Calculated properties

r2SCAN predicts that AgZn₄Al₂ (space group R3̄m) has an unscreened free-electron (Drude) plasma energy of 8.59 eV, a minimum Drude plasma frequency over polarization directions of 8.21 eV, a first (lowest) plasmon energy of 12.23 eV, a −ε1/ε2 at 633 nm of 2.1, an absorptance averaged over the solar spectrum in the opaque limit of 12 % and a luminous transmittance of a 10 nm thick film of 12 %.

r2SCAN predicts that MnRuAs (space group P6̄2m) has an unscreened free-electron (Drude) plasma energy of 2.90 eV, a minimum Drude plasma frequency over polarization directions of 2.10 eV, a first (lowest) plasmon energy of 21.60 eV, an absorptance averaged over the solar spectrum in the opaque limit of 48 %, a luminous transmittance of a 10 nm thick film of 20 % and a hyperbolic window width of 0.07 eV.

r2SCAN gives Sc₆Ni₅Pt (space group Cmmm) an unscreened free-electron (Drude) plasma energy of 5.90 eV, a minimum Drude plasma frequency over polarization directions of 5.83 eV, a first (lowest) plasmon energy of 13.16 eV, a −ε1/ε2 at 633 nm of 0.21, an absorptance averaged over the solar spectrum in the opaque limit of 40 % and a luminous transmittance of a 10 nm thick film of 50 %.

r2SCAN gives Ti₂Pd₅Cu (space group I4/mmm) an unscreened free-electron (Drude) plasma energy of 2.89 eV, a minimum Drude plasma frequency over polarization directions of 2.76 eV, a first (lowest) plasmon energy of 9.63 eV, an absorptance averaged over the solar spectrum in the opaque limit of 39 %, a luminous transmittance of a 10 nm thick film of 11 % and a hyperbolic window width of 0.00 eV.